Computed values

Compound	Case	Functional	Remark	A_iso(¹¹⁵In) [MHz]	¹¹⁵In HFCC (smallest-magnitude principal component) [MHz]	Second-strongest principal hyperfine coupling to the indium-115 nucleus [MHz]	¹¹⁵In HFCC (largest-magnitude principal component) [MHz]
low-density a-InGaZnO₄ (ρ = 5.24 g/cm³)	In atom (neighbours O at 2.08, 2.08 and 2.20 Å; nearest metal Zn at 3.04 Å; 4.01 Å from the defect) with the most spin in its sphere at an O vacancy holding one H (charge 0; as H on metal; the missing O was bonded to 2 Ga and 1 Zn; nearest metals Zn at 1.8 Å, Ga at 2.0 Å, Ga at 2.8 Å, Ga at 3.7 Å and Ga at 4.0 Å)	LAK on r²SCAN geometries	not checked against measurements; a learned potential made the glass; the isotropic part lacks core polarization; this form is never the stable one in HSE06	6561	6467	6470	6747